DFT results

When an m-HfO2 (111) slab in vacuum (P21/c, 6 cation layers) (unpassivated slab, 1 Ti in place of Hf per 49 Å² in-plane cell, dopants in the surface cation plane) is calculated with r2SCAN on r2SCAN+rVV10 geometries (remark: not checked against measurements), the dopant solution energy (rutile TiO2 consumed, monoclinic HfO2 formed) is -0.017 eV per Ti and the change in the vacuum level difference across the slab relative to the undoped slab (surface closer to the dopants minus surface farther away) is 0.26 eV.